A Hf atom (bonded to 4 Br, and to 2 O of the surface) of intact adsorbed HfBr4 on hydroxylated monoclinic HfO2(-111) surface (2.3 terminal OH/nm², 2.3 bridging OH/nm²) (adsorbed at a surface density of 0.76 × 10¹⁴ per cm²) was studied in PBEsol ΔSCF on r²SCAN+rVV10 geometries (remark: its lab check passed, but had no case like this; at best metastable, as a reacted form is lower; a bond of the surface opens; less sure for a transition metal in a compound), where its Hf 4f7/2 chemical shift referenced to the substrate's own Hf 4f7/2 line equals 0.72 eV.